First-principles data

HISS gives Cu2AlBS4 in I-4 (+1.6% (001) biaxial strain) a theoretical direct band gap of 3.409 eV, an energy difference ΔE with respect to the unstrained lattice of 3.106 meV per atom and a direction-averaged in-plane stress σip (positive for tension) of 1.870 GPa.